DFT results

Li2IrIn in F-43m was studied in DFT-r2SCAN, where its total magnetic moment per atom equals 0.0 μB/atom.

jadeite (NaAlSi2O6) in #15 was studied in DFT-r2SCAN, where its static dielectric constant κ equals 7. In the lab, it shows a static permittivity of 10 (jadeite, 298 K).